First-principles data

crystal	space group	system	theory	remark	result
zirconium(IV) oxide (ZrO2)	Pca2_1	polar orthorhombic, axes b < c < a, uniaxial tension along [100], other stresses relaxed	r2SCAN meta-GGA	-	lateral strain normal to both the tensile axis and [010] at 1% elongation -0.2 %; lateral strain normal to both the tensile axis and [010] at 2.5% elongation -0.4 %; lateral strain normal to both the tensile axis and [010] at 3.8% elongation -0.4 %; lateral strain normal to both the tensile axis and [010] at 4.4% elongation -0.4 %; lateral strain normal to both the tensile axis and [010] at 5% elongation -0.4 %; lateral strain normal to both the tensile axis and [010] at 5.3% elongation -0.3 %
niobium(III) nitride (NbN)	Fm-3m	under [221] uniaxial tensile stress	r2SCAN meta-GGA	in r2SCAN the structure is unstable, or nearly so, even before it's strained	transverse strain along [1-10] at 8.8% tensile strain -5.1 %; transverse strain along [1-10] at 10% tensile strain -6.9 %
aluminium nitride (AlN)	F-43m	under [100] uniaxial tensile stress	r2SCAN meta-GGA	past the first instability in r2SCAN	lateral strain normal to both the tensile axis and [010] at 22.5% elongation -4.3 %; lateral strain normal to both the tensile axis and [010] at 25% elongation -4.4 %; lateral strain normal to both the tensile axis and [010] at 27.5% elongation -4.5 %; lateral strain normal to both the tensile axis and [010] at 30% elongation -4.5 %; lateral strain normal to both the tensile axis and [010] at 32.5% elongation -4.4 %; lateral strain normal to both the tensile axis and [010] at 35% elongation -4.3 %
wolfram (W)	Im-3m	ordered alloy with In substituting for 1 of 16 W atoms, W15In cell in Pm-3m, no net charge, uniaxial-stress tension in [100], other stress components zero	r2SCAN meta-GGA	-	transverse strain along [010] at 15% tensile strain -4.8 %; transverse strain along [010] at 17.5% tensile strain -5.7 %; transverse strain along [010] at 18.1% tensile strain -5.9 %; transverse strain along [010] at 18.8% tensile strain -6.2 %; transverse strain along [010] at 19.4% tensile strain -6.5 %; transverse strain along [010] at 20% tensile strain -6.8 %
cobalt monosilicide (CoSi)	P2_13	B20 structure, loaded in tension along [111] under uniaxial stress	r2SCAN meta-GGA	-	lateral strain normal to both the tensile axis and [2-1-1] at 15% elongation -3.5 %; lateral strain normal to both the tensile axis and [2-1-1] at 17.5% elongation -4.0 %; lateral strain normal to both the tensile axis and [2-1-1] at 20% elongation -4.5 %; lateral strain normal to both the tensile axis and [2-1-1] at 22.5% elongation -5.0 %; lateral strain normal to both the tensile axis and [2-1-1] at 25% elongation -5.5 %; lateral strain normal to both the tensile axis and [2-1-1] at 27.5% elongation -6.0 %
Co	P63/mmc	under a constant hydrostatic pressure of 4 GPa, in tension along [0001], other stresses relaxed, stress and strain counted from the hydrostatic state	DFT (PBEsol)	past the first instability in PBEsol	transverse strain along [2-1-10] at 12.5% tensile strain -2.0 %; transverse strain along [2-1-10] at 15% tensile strain -2.2 %; transverse strain along [2-1-10] at 17.5% tensile strain -2.6 %; transverse strain along [2-1-10] at 20% tensile strain -2.8 %; transverse strain along [2-1-10] at 22.5% tensile strain -3.0 %; transverse strain along [2-1-10] at 25% tensile strain -3.2 %
PtAl2	Fm-3m	fluorite-type structure, in tension along [210], other stresses relaxed	r2SCAN meta-GGA	past the first instability in r2SCAN	lateral strain normal to both the tensile axis and [001] at 25% elongation -6.2 %; lateral strain normal to both the tensile axis and [001] at 27.5% elongation -6.6 %; lateral strain normal to both the tensile axis and [001] at 30% elongation -7.2 %; lateral strain normal to both the tensile axis and [001] at 32.5% elongation -7.6 %; lateral strain normal to both the tensile axis and [001] at 35% elongation -8.0 %; lateral strain normal to both the tensile axis and [001] at 37.5% elongation -8.4 %
palladium monosilicide (PdSi)	Pnma	isostructural with MnP, axes chosen so that b < a < c, pulled parallel to [010], only the axial stress nonzero	r2SCAN meta-GGA	past the first instability in r2SCAN	transverse strain along [100] at 15% tensile strain -3.1 %; transverse strain along [100] at 17.5% tensile strain -3.3 %; transverse strain along [100] at 20% tensile strain -3.5 %; transverse strain along [100] at 21.2% tensile strain -3.6 %; transverse strain along [100] at 22.5% tensile strain -3.7 %
tungsten silicide (WSi2)	I4/mmm	C11b structure, uniaxial tension along [111], all other stress components relaxed	r2SCAN meta-GGA	-	transverse strain along [1-10] at 1% tensile strain -0.2 %; transverse strain along [1-10] at 2.5% tensile strain -0.4 %; transverse strain along [1-10] at 5% tensile strain -0.8 %; transverse strain along [1-10] at 7.5% tensile strain -1.1 %; transverse strain along [1-10] at 10% tensile strain -1.6 %
zirconium(III) nitride (ZrN)	Fm-3m	stretched along [111] with all other stress components relaxed to a constant 2 GPa hydrostatic tension, stress and strain in excess of their hydrostatic values	r2SCAN meta-GGA	past the first instability in r2SCAN	lateral strain normal to both the tensile axis and [1-10] at 20% elongation -3.6 %; lateral strain normal to both the tensile axis and [1-10] at 22.5% elongation -3.7 %; lateral strain normal to both the tensile axis and [1-10] at 25% elongation -3.8 %; lateral strain normal to both the tensile axis and [1-10] at 27.5% elongation -3.9 %; lateral strain normal to both the tensile axis and [1-10] at 30% elongation -4.0 %; lateral strain normal to both the tensile axis and [1-10] at 32.5% elongation -4.0 %
indium monoarsenide (InAs)	F-43m	constant hydrostatic P = 4 GPa, tension ∥ [100], other σ_ij relaxed, σ and ε referenced to the state under P alone	r2SCAN meta-GGA	-	transverse strain along [010] at 1% tensile strain -0.4 %; transverse strain along [010] at 2.5% tensile strain -1.0 %; transverse strain along [010] at 5% tensile strain -1.9 %; transverse strain along [010] at 7.5% tensile strain -2.7 %; transverse strain along [010] at 10% tensile strain -3.5 %; transverse strain along [010] at 12.5% tensile strain -4.2 %
SiO2	P42/mnm	rutile-type structure, in tension along [001], other stresses relaxed	r2SCAN meta-GGA	-	lateral strain normal to both the tensile axis and [100] at 1% elongation -0.3 %; lateral strain normal to both the tensile axis and [100] at 2.5% elongation -0.7 %; lateral strain normal to both the tensile axis and [100] at 5% elongation -1.4 %; lateral strain normal to both the tensile axis and [100] at 7.5% elongation -2.0 %; lateral strain normal to both the tensile axis and [100] at 10% elongation -2.6 %; lateral strain normal to both the tensile axis and [100] at 12.5% elongation -3.1 %